| Compound | Space group | System | Theory | Remark | Static k value | observed |
|---|---|---|---|---|---|---|
| ordered CaZnS1.5Se0.5 | #6 | - | r2SCAN | - | 10.0 | - |
| LuInNb2O8 | #8 | - | r2SCAN | - | 24.8 | - |
| Ga3Al4Sb7 | I-4m2 | - | PBEsol | doubtful | 15.7 | - |
| Ca2LaTaO6 | R-3 | -1.6% biaxial strain in the (0001) plane | PBEsol | - | 28.4 | unstrained Ca(La0.5Ta0.5)O3 (alloy, perovskite, P21/c): static permittivity = 23 (ceramic, microwave frequency) |